The (10-10) facet of BiSn2Ir3 (No. 189) was studied in r2SCAN, where its specific surface energy equals 1.35 J m-2.
Within r2SCAN+rVV10, the (321) surface of Ag3Ge2Si3P6 (I-43m) (remark: may be polar) is found to have a specific surface energy of 1.26 J m-2.
The (10-10) facet of Bi2Mn3Sb (No. 194) was studied in r2SCAN, where its specific surface energy equals 0.67 J m-2.
Within r2SCAN, the (101) surface of CeV4O12 (Pbcn) is found to have a specific surface energy of 0.32 J m-2.
Within r2SCAN+rVV10, the (001) surface of Al3SbTe3 (Pmm2) (remark: may be polar) is found to have a specific surface energy of 0.64 J m-2.
Within r2SCAN, the (110) facet of TaLiCs2O4 (No. 223) (remark: perhaps lowered by a distortion) is found to have a specific surface energy of 0.11 J m-2.
Within r2SCAN, the (112) facet of NiVTaB2 (No. 44) (spin polarization neglected) is found to have a specific surface energy of 3.17 J m-2.
Within r2SCAN, the (110) facet of AgTlGeTe3 (No. 9) (remark: perhaps lowered by a distortion) is found to have a specific surface energy of 0.12 J m-2.
The (100) facet of aluminum antimonide (No. 205) was studied in r2SCAN+rVV10, where its specific surface energy equals 0.63 J m-2.
The (0001) surface of Mg6B2N (P-6m2) was studied in PBEsol, where its specific surface energy equals 0.57 J m-2.
The (010) facet of Ti2PoO6 (No. 2) was studied in r2SCAN, where its specific surface energy equals 0.75 J m-2.
The (11-20) facet of GaLuO3 (No. 185) was studied in r2SCAN, where its specific surface energy equals 1.03 J m-2.
The (21-31) facet of Ta3HfO6 (No. 148) was studied in r2SCAN, where its specific surface energy equals 1.38 J m-2.
Within r2SCAN, the (100) facet of antiperovskite AlSc3N is found to have a specific surface energy of 1.52 J m-2.
The (111) surface of Mg5Tl2Ga (I4/mcm) was studied in r2SCAN, where its specific surface energy equals 0.62 J m-2.
The (111) facet of Zr4CdN6 (No. 12) was studied in PBEsol, where its specific surface energy equals 1.35 J m-2.
The (110) facet of RhSi2 (No. 225) was studied in r2SCAN, where its specific surface energy equals 1.39 J m-2.
The (102) facet of zinc germanium arsenide (No. 115) was studied in r2SCAN+rVV10, where its specific surface energy equals 0.92 J m-2.
The (010) surface of Pb4La4Ti7O24 (Cmce) was studied in r2SCAN, where its specific surface energy equals 0.75 J m-2.
Within r2SCAN, the (21-30) facet of hexagonal gallium(III) nitride is found to have a specific surface energy of 1.96 J m-2.
Within r2SCAN, the (110) facet of In3SiS4 (No. 217) (remark: perhaps lowered by a distortion) is found to have a specific surface energy of 0.04 J m-2.
The (10-11) facet of 24R-silicon carbide was studied in r2SCAN (remark: may be polar), where its specific surface energy equals 3.60 J m-2. In experiments on SiC (hexagonal, P63mc), the mean surface energy is 3 J/m².
Within r2SCAN, the (110) surface of TaMo3 (Imma) is found to have a specific surface energy of 3.21 J m-2.
Within r2SCAN+rVV10, the (111) facet of RuLa3N4F (No. 140) is found to have a specific surface energy of 1.20 J m-2.
The (11-3) surface of Cs2MnWN4 (Cm) was studied in r2SCAN, where its specific surface energy equals 0.49 J m-2.
The (110) facet of MgCs2GeTe4 (No. 121) was studied in r2SCAN+rVV10, where its specific surface energy equals 0.26 J m-2.
Within r2SCAN, the (102) surface of HfTa2TeO10 (I-4m2) (remark: may be polar) is found to have a specific surface energy of 1.26 J m-2.
Within r2SCAN+rVV10, the (0001) facet of h-boron nitride is found to have a specific surface energy of 0.21 J m-2.
Within r2SCAN, the (11-20) facet of Al2C3N6 (No. 167) is found to have a specific surface energy of 0.65 J m-2.
Within r2SCAN, the (010) surface of Ca5YPbCBiO (Pmmm) is found to have a specific surface energy of 1.06 J m-2.
The (0001) facet of AgIr2HfMg2 (No. 164) was studied in r2SCAN, where its specific surface energy equals 1.12 J m-2.
Within r2SCAN, the (11-21) surface of Li2NiPt3 (P-62m) is found to have a specific surface energy of 1.53 J m-2.